bare, unpassivated (0001) surface of the α polymorph of Al2O3, C atom (bonded to O and 2 C; one of 2 alike) of intact adsorbed acetylacetone (enol), coverage 0.73 per nm²
functional: r2SCAN+rVV10
remark: at best metastable, as a reacted form is lower
bond length C-O: 1.27 Å
shortest bond length C-C: 1.42 Å
longest bond length C-C: 1.48 Å
height above the adsorbate-free surface's top heavy atom: 2.6 Å

HfZrO4 (Cmmm), carbon-on-zirconium substitution
functional: r2SCAN
distance from the C atom to its nearest neighbour, O (charge +4): 1.30 Å
displacement of the C atom from the lattice site (charge +4): 1.21 Å
distance from the C atom to its nearest neighbour, O (charge +1): 1.30 Å
displacement of the C atom from the lattice site (charge +1): 1.23 Å
distance from the C atom to its nearest neighbour, O (charge -2): 1.20 Å
displacement of the C atom from the lattice site (charge -2): 0.71 Å

Ta2C (P-3m1), molybdenum-on-tantalum substitution
functional: r2SCAN
Bader charge of Mo: 0.47 e
magnetic moment of Mo: 0.0 μB
relaxation volume: -1.9 Å³
shortest Mo-C distance: 2.16 Å

ferroelectric o-phase (Pca21) HfO2 (001) layer between two grounded N-terminated NbN (111) contacts, 8 cation planes thick, rock-salt NbN strained to fit the film, abrupt single-domain model, polarization counted from cubic fluorite, at the interface that the polarization points away from
functional: r2SCAN+rVV10
remark: not checked against measurements; an electrode reconstructed; the film reconstructed here
areal density of contacts from the film's O to the electrode's Nb: 12.7 per nm²
shortest length of contacts from the film's O to the electrode's Nb: 1.93 Å
mean length of contacts from the film's O to the electrode's Nb: 2.14 Å
areal density of contacts from the film's Hf to the electrode's N: 5.1 per nm²
shortest length of contacts from the film's Hf to the electrode's N: 2.19 Å
mean length of contacts from the film's Hf to the electrode's N: 2.23 Å

Ti(HBr)(NH2) adsorbed on N/Ti-terminated TiN(100)
functional: rev-vdW-DF2
remark: some starts fell apart, so it may be short-lived
net Bader charge on the adsorbate: 0.05 e
work function change on adsorption (one adsorbate per 1.07 nm²): 0.34 eV
highest harmonic wavenumber of the adsorbate: 3436 cm-1

TaF5 adsorbed on hydroxylated monoclinic ZrO2(-111), with 4.5 bridging OH per nm², coverage 0.75 per nm², intact
functional: r2SCAN+rVV10
remark: a bond of the surface opens
shortest bond from adsorbate F to surface Zr: 2.12 Å
shortest bond from adsorbate Ta to surface O: 2.01 Å
shortest hydrogen bond (O-H···F, from the surface's H to the acceptor): 1.91 Å
largest change in Ta-F bond length on adsorption: 0.311 Å

InP, indium vacancy defect, charge -1, spin 1, about C2v symmetry, nucleus: In with 4 P at 2.51 to 2.59 Å, 4.91 Å from the atom with the most spin, mean of 2 alike
functional: DD-PBE0 on HSE06 geometries
remark: a lower, rearranged state exists; the ground state is unsure; the isotropic part lacks core polarization
isotropic ¹¹⁵In hyperfine coupling a: -12.2 MHz
axial ¹¹⁵In hyperfine coupling b (A∥ = a + 2b): -0.21 MHz

gas-phase dissociative ionization e⁻ + BMe2(OMe) → BMe2⁺ + OCH3 + 2 e⁻
functional: ωB97M-V//ωB97X-D3(BJ)
remark: not checked against measurements
thermochemical threshold energy at 0 K: 11.72 eV

amorphous SiO2 with 4.1 OH per nm², 1-hexyne adsorbed, 1.45 nm² cell
functional: r2SCAN+rVV10
remark: not checked against measurements; one patch of a glass that a learned potential made; the slab has a lower form
molecular adsorption energy (negative if bound): -0.96 eV

surface reaction CH3C(CH3)O(ads) + O(ads) → CH3C(CH2)O(ads) + OH(ads) on Cu(111)
functional: harmonic transition-state theory on RPBE//rev-vdW-DF2
log10 of the backward rate constant in s⁻¹ (300 °C, per site at unit coverages): 11.9

amorphous phase of In-Ga-Zn-O with 10:1:1 cation stoichiometry, O atom (bonded to 4 In; 2.77 Å from the defect) at interstitial H (charge -1; as H on metal; nearest metals In at 1.8 Å, In at 2.1 Å, In at 2.8 Å, In at 2.8 Å and In at 2.8 Å)
functional: r2SCAN
remark: such values missed their lab check; a learned potential made the glass; usually not the lowest form at this charge
quadrupole coupling C_Q of ¹⁷O: -1.53 MHz
field-gradient asymmetry η: 0.58

loss of one H atom from adsorbed CH2CH to the Al/Rh-terminated RhAl(110) surface, leaving C2H2* and H*
functional: rev-vdW-DF2
remark: not checked against measurements
reaction energy (each species adsorbed separately): -0.38 eV

antipolar orthorhombic (Pbca) ZrO2 with Si on 3.12% of cation sites and uncompensated O vacancies on 3.12% of O sites, stress-free, one quasi-random Zr31SiO62 cell
functional: PBEsol
remark: not checked against measurements
shortest edge of the pseudocubic cell: 5.007 Å
middle edge of the pseudocubic cell: 5.079 Å
longest edge of the pseudocubic cell: 5.248 Å

reactant complex of the gas-phase oxidative addition RhCp + SiH2Cl2 → RhH(SiHCl2)Cp, triplet
functional: PBE0-D3(BJ)//ωB97X-D3(BJ)
remark: not checked against measurements
enthalpy at 298 K relative to the separated reactants: -74.4 kJ/mol

Zr2Rh (I4/mcm), r2SCAN structure
functional: LAK + Boltzmann transport with a constant mean free path
remark: the same calculation in r2SCAN missed its lab check; the lattice has imaginary phonons at 295 K in one or more functionals
apparent carrier density from the size of the mean Hall coefficient at 295 K: 8.33 ×10²² cm⁻³
Hall mobility at 295 K per nm of mean free path: 0.685 cm²/(V s)

reaction Mo((CH3)3CN)2* + O* → Mo(CH3C(CH2)(CH3)N)((CH3)3CN)* + OH* on Mo(111)
functional: rev-vdW-DF2
remark: this method puts whole depositions too far uphill
reaction energy (each species adsorbed separately): 0.54 eV

B substituting for Si at the symmetric Σ3 [1-10] tilt grain boundary with (112) boundary plane in fluorite CoSi2, one solute atom per 1.04 nm²
functional: PBEsol
remark: not checked against measurements; the fracture surfaces are metastable
Rice-Wang change in the work of separation per solute atom (negative if embrittling) (solute left where the cleavage finds it): -0.05 eV

amorphous InGaZnO4, In atom (bonded to 5 O; 3.62 Å from the defect) at interstitial H (charge +1; as a hydroxyl; nearest metals In at 2.5 Å, In at 2.7 Å, In at 2.7 Å, Ga at 2.7 Å and Ga at 2.8 Å)
functional: r2SCAN
remark: not checked against measurements; a learned potential made the glass; without the cell's charged background, about 0.2 eV higher per unit of positive charge; with the core hole its sign may differ
initial-state In 1s binding-energy shift (relative to its element's mean in the defect-free film): 0.16 eV
initial-state In 1s binding-energy shift (relative to the same atom without the defect): 0.21 eV

*Al(N(CH3)2)3Br → *Al(N(CH3)2)2Br + *N(CH3)2 on Al3Ti(110) (Al-terminated)
functional: rev-vdW-DF2
remark: this method puts whole depositions too far uphill
reaction energy (each species adsorbed separately): -0.96 eV

the second intermediate in the aqueous cleavage of the Si-N bond of Si(NH2)2(OH)-NHSiH3 (a cluster model of silicon nitride) by water (helped by NH4⁺), 3 further explicit waters, etchant at 1 mol/L, associative path; at this point: adduct
functional: B3LYP-D4/C-PCM
Si-N distance (bond to the leaving group): 2.000 Å

Ba-substituted perovskite SrTiO3 (1 Ba on Sr sites per 4 formula units), (110) film at -2% biaxial strain, space group Pmm2, pseudocubic axes a ≤ b
functional: PBEsol on r2SCAN+rVV10 geometries
remark: this method missed its lab check; for one orientation of the dopants; its symmetry isn't settled
optical permittivity along a: 6.13
optical permittivity along b: 6.13
optical permittivity along c: 6.36

H-transfer step from adsorbed CH3C(O)NCH to the Ir(111) surface, CH3C(O)NCH* → CH3C(O)NC* + H*
functional: optB88-vdW//rev-vdW-DF2
remark: not checked against measurements
reaction energy (each species adsorbed separately): -0.28 eV

amorphous phase of In-Ga-Zn-O with 1:3:6 cation stoichiometry, O atom (bonded to 2 Ga and 1 Zn at 1.83 to 1.94 Å), defect-free, quenched sample 3
functional: r2SCAN with semicore states
remark: such values missed their lab check; a learned potential made the glass
quadrupole coupling C_Q of ¹⁷O: 5.62 MHz

MoP (P-6m2), free-standing 1.12 nm thick (10-10) film, 8 atomic layers, unlike faces with the top one P-terminated, with 9.7 H atoms/nm² adsorbed in an ordered layer on the top face
functional: r2SCAN
height of H above the film's highest atom: 1.41 Å
shortest distance from adsorbed H to P: 1.41 Å